Calculated properties

Within HSE06, CuPt-ordered AsIn2P is found to have an E_form of -0.34 eV per atom.

Within r2SCAN, tetragonal Au2CdPd3 (space group P4/nmm, No. 129) is found to have an E_form of -0.27 eV per atom.

Within r2SCAN, monoclinic Nd2O5Si (space group P2_1/c, No. 14) is found to have an E_form of -3.56 eV per atom.

MgBe2S3 (space group Cmc21) was studied in HSE06, where its E_form equals -1.29 eV per atom.

orthorhombic Au3Cs2 (space group Immm, No. 71) was studied in r2SCAN+rVV10, where its E_form equals -0.32 eV per atom.

Within r2SCAN, hexagonal OPbSr3 (space group P6_3/mmc, No. 194) is found to have an E_form of -1.64 eV per atom.

Within r2SCAN+U, tetragonal Cu3MgO4 (space group P4_2/m, No. 84) is found to have an E_form of -1.28 eV per atom.

Within r2SCAN, orthorhombic CdPd4Si3 (space group Pmn2_1, No. 31) is found to have an E_form of -0.43 eV per atom.

Within r2SCAN, Be2PH (space group I-42d) is found to have an E_form of 0.08 eV per atom.

Within r2SCAN+rVV10, Lu2HfS5 (space group C2/m) is found to have an E_form of -2.10 eV per atom.

Within r2SCAN, trigonal AuCuInSb (space group P3m1, No. 156) is found to have an E_form of -0.13 eV per atom.

Within HSE06, orthorhombic Br4H2Zn3 (space group Fdd2, No. 43) is found to have an E_form of -0.67 eV per atom.